Simulation summary

Within r2SCAN+rVV10, the Mo monomer on Cu(100) with a quarter of the first-layer atoms replaced by Ga (remark: this method missed its lab check on metal adatoms; the adatom is metastable, as it's lower once it enters or rearranges the surface; the added element's arrangement is assumed) is found to have an E$_{ads}$ (vs. isolated atom, negative = bound) of -2.631 eV.